Relaxed structures from a DFT study of a free-standing 2.03 nm diameter [110] nanowire of Al3Sc (Pm-3m); 110 atoms per repeat

They can include metastable forms, forms that only their symmetry keeps from distorting, and reference structures, such as a clean host or a free molecule. Many lattices were held, and may come from another functional.

A wire (82 Al and 28 Sc atoms), relaxed in PBEsol:
110
Lattice="5.7793 0 0 0 31.3 0 0 -15.65 27.1066" pbc="T F F"
Sc 0 3.574 4.893
Sc 2.89 6.33 4.854
Al 0 6.412 4.945
Al 2.89 9.238 4.945
Sc 0 9.32 4.854
Sc 2.89 12.076 4.893
Al 2.89 3.399 5.001
Al 0 12.251 5.001
Al 1.448 1.991 6.848
Al 4.331 1.991 6.848
Al 1.442 13.659 6.848
Al 4.338 13.659 6.848
Al 1.461 4.936 6.901
Al 4.319 4.936 6.901
Al 1.445 7.825 6.874
Al 4.335 7.825 6.874
Al 1.429 10.714 6.901
Al 4.35 10.714 6.901
Al 0 0.535 8.868
Al 2.89 3.505 8.894
Al 0 6.397 8.931
Al 2.89 9.253 8.931
Al 0 12.145 8.894
Al 2.89 15.115 8.868
Sc 2.89 0.682 8.983
Sc 0 3.57 8.966
Sc 2.89 6.395 8.953
Sc 0 9.255 8.953
Sc 2.89 12.08 8.966
Sc 0 14.968 8.983
Al 1.414 -0.832 10.948
Al 4.365 -0.832 10.948
Al 1.476 16.482 10.949
Al 4.304 16.482 10.949
Al 1.41 2.074 10.955
Al 4.369 2.074 10.955
Al 1.45 4.962 10.98
Al 4.329 4.962 10.98
Al 1.445 7.825 10.982
Al 4.335 7.825 10.982
Al 1.44 10.688 10.98
Al 4.34 10.688 10.98
Al 1.479 13.576 10.955
Al 4.3 13.576 10.955
Sc 0 -2.208 12.992
Al 2.89 -2.167 12.978
Al 0 0.653 13.006
Sc 2.89 0.783 13.015
Sc 0 3.537 13.021
Al 2.89 3.551 13.014
Al 0 6.394 13.008
Sc 2.89 6.395 13.02
Sc 0 9.255 13.02
Al 2.89 9.256 13.008
Al 0 12.1 13.014
Sc 2.89 12.113 13.021
Sc 0 14.867 13.015
Al 2.89 14.997 13.006
Al 0 17.817 12.978
Sc 2.89 17.858 12.992
Al 1.446 4.953 15.046
Al 4.334 4.953 15.046
Al 1.445 7.825 15.042
Al 4.335 7.825 15.042
Al 1.444 10.697 15.046
Al 4.335 10.697 15.046
Al 1.412 -0.849 15.055
Al 4.367 -0.849 15.055
Al 1.405 2.057 15.065
Al 4.374 2.057 15.065
Al 1.484 13.593 15.065
Al 4.295 13.593 15.065
Al 1.478 16.499 15.055
Al 4.302 16.499 15.055
Sc 2.89 0.655 17.029
Sc 0 14.995 17.029
Al 0 0.5 17.137
Sc 0 3.53 17.071
Al 2.89 3.476 17.116
Al 0 6.377 17.062
Sc 2.89 6.377 17.058
Sc 0 9.273 17.058
Al 2.89 9.273 17.062
Sc 2.89 12.12 17.071
Al 0 12.174 17.116
Al 2.89 15.15 17.137
Al 1.445 7.825 19.048
Al 4.335 7.825 19.048
Al 1.472 4.899 19.09
Al 4.307 4.899 19.09
Al 1.418 10.751 19.09
Al 4.362 10.751 19.09
Al 1.482 1.946 19.178
Al 4.298 1.946 19.178
Al 1.408 13.704 19.178
Al 4.371 13.704 19.178
Al 0 6.424 21.043
Sc 2.89 6.397 21.043
Al 2.89 9.226 21.043
Sc 0 9.254 21.043
Sc 0 3.533 21.074
Sc 2.89 12.117 21.074
Al 2.89 3.37 21.215
Al 0 12.28 21.215
Al 1.352 5.032 23.016
Al 4.427 5.032 23.016
Al 1.538 10.618 23.016
Al 4.242 10.618 23.016
Al 1.445 7.825 23.132
Al 4.335 7.825 23.132

A wire (82 Al and 28 Sc atoms), relaxed in r2SCAN:
110
Lattice="5.7793 0 0 0 31.3 0 0 -15.65 27.1066" pbc="T F F"
Sc 0 3.561 4.848
Sc 2.89 6.319 4.808
Sc 0 9.331 4.808
Sc 2.89 12.089 4.849
Al 0 6.409 4.945
Al 2.89 9.241 4.945
Al 2.89 3.37 4.978
Al 0 12.28 4.978
Al 1.453 1.988 6.832
Al 4.326 1.988 6.832
Al 1.436 13.662 6.832
Al 4.343 13.662 6.832
Al 1.468 4.925 6.879
Al 4.311 4.925 6.879
Al 1.445 7.825 6.855
Al 4.335 7.825 6.855
Al 1.422 10.725 6.879
Al 4.358 10.725 6.879
Al 0 0.514 8.859
Al 2.89 3.495 8.883
Al 0 6.392 8.918
Sc 2.89 6.392 8.942
Sc 0 9.258 8.942
Al 2.89 9.258 8.918
Al 0 12.155 8.884
Al 2.89 15.136 8.859
Sc 2.89 0.651 8.963
Sc 0 3.553 8.955
Sc 2.89 12.097 8.955
Sc 0 14.999 8.963
Al 1.407 -0.858 10.948
Al 4.373 -0.858 10.948
Al 1.483 16.508 10.948
Al 4.296 16.508 10.948
Al 1.406 2.047 10.951
Al 4.373 2.047 10.951
Al 1.448 4.955 10.975
Al 4.331 4.955 10.975
Al 1.445 7.825 10.979
Al 4.335 7.825 10.979
Al 1.441 10.695 10.975
Al 4.338 10.695 10.975
Al 1.483 13.603 10.951
Al 4.296 13.603 10.951
Sc 0 -2.263 12.989
Al 2.89 -2.223 12.984
Al 0 0.621 13.009
Sc 2.89 0.743 13.016
Sc 0 3.514 13.019
Al 2.89 3.532 13.013
Al 0 6.39 13.005
Sc 2.89 6.386 13.02
Sc 0 9.263 13.02
Al 2.89 9.26 13.005
Al 0 12.118 13.013
Sc 2.89 12.136 13.019
Sc 0 14.907 13.016
Al 2.89 15.029 13.009
Al 0 17.873 12.984
Sc 2.89 17.913 12.989
Al 1.445 4.939 15.049
Al 4.335 4.939 15.049
Al 1.445 7.825 15.043
Al 4.335 7.825 15.043
Al 1.445 10.711 15.049
Al 4.334 10.711 15.049
Al 1.402 -0.888 15.061
Al 4.377 -0.888 15.061
Al 1.4 2.023 15.07
Al 4.379 2.023 15.07
Al 1.489 13.628 15.07
Al 4.29 13.628 15.07
Al 1.487 16.538 15.061
Al 4.292 16.538 15.061
Sc 2.89 0.616 17.049
Sc 0 15.034 17.049
Al 0 0.468 17.142
Sc 0 3.507 17.081
Al 2.89 3.461 17.121
Al 0 6.371 17.069
Sc 2.89 6.373 17.064
Sc 0 9.277 17.064
Al 2.89 9.279 17.069
Sc 2.89 12.143 17.081
Al 0 12.189 17.121
Al 2.89 15.182 17.142
Al 1.475 4.889 19.099
Al 4.305 4.889 19.099
Al 1.445 7.825 19.065
Al 4.335 7.825 19.065
Al 1.415 10.761 19.099
Al 4.364 10.761 19.099
Al 1.491 1.941 19.19
Al 4.288 1.941 19.19
Al 1.398 13.709 19.19
Al 4.381 13.709 19.19
Sc 0 3.517 21.099
Al 0 6.424 21.066
Sc 2.89 6.382 21.068
Al 2.89 9.226 21.066
Sc 0 9.268 21.068
Sc 2.89 12.133 21.099
Al 2.89 3.365 21.232
Al 0 12.285 21.232
Al 1.341 5.037 23.046
Al 4.438 5.037 23.046
Al 1.548 10.613 23.046
Al 4.231 10.613 23.046
Al 1.445 7.825 23.148
Al 4.335 7.825 23.148
